Computed values

BaCrP2O7 in P-1 | HSE | maximum absolute local magnetic moment on Cr (atomic-sphere integration) 3.14 μB